{"compound": "MoSi2", "space_group": "I4/mmm", "system": "Pt migration by the vacancy mechanism, on Mo's site, paired with a vacancy of Mo", "method": "r²SCAN", "magnetic moment of Pt (at the transition state) [μB]": 0.0, "relaxation volume (at the transition state) [Å³]": 10.0, "shortest Pt-Si distance (at the transition state) [Å]": 2.49, "shortest Pt-Mo distance (at the transition state) [Å]": 2.99}